[GGA-PBEsol] Ir (Fm-3m, #225), Ag randomly substituted for Ir, 5.8 per 100 lattice sites: ρ_calc = 21.9 g/cm^3, ΔV/V0 vs. the defect-free crystal with equal site count (uncertainty ≥ 0.5 percentage points) = 0.8 %